Formula & Space group & Case & Functional & Photon energy at which the absorption coefficient reaches 10 μm⁻¹ [eV] & Reflectance at 589 nm [%] & Index of refraction n for 589 nm light & Imaginary refractive index (589 nm) & Index of refraction n for 193 nm light & Imaginary refractive index (193 nm) \\
\hline
PbMg$_{2}$Cl$_{6}$ & P$\bar{3}$1m & strained +2.25% in shear between [1$\bar{1}$00] and [11$\bar{2}$0] & HSE12s & 5.328 & 9.282 & 1.876 & 0.000 & 2.506 & 0.868 \\